Calculations on trigonal KBa5Bi6O18 in P3, No. 143 with r²SCAN yield a crystallographic density D_x of 7.71 g cm⁻³, a formation energy ΔE_cp relative to the most competing phases of 2 meV per atom, a cohesive energy (E_coh) of 4.41 eV per atom and a DOS at the Fermi level of 0.11 per eV per atom.

With r²SCAN+rVV10, we obtain for Au3NbTe4 in P2 a net spin moment of 0.00 μB per atom.